First-principles data

When Y2Ir3PdGa4 in P-4m2, #115 is calculated with DFT (r2SCAN), the C_abs/V of a small sphere in water (400–700 nm) is 18 μm²/μm³ and the C_abs/V of a small sphere in water (700–1350 nm) is 5.8 μm²/μm³.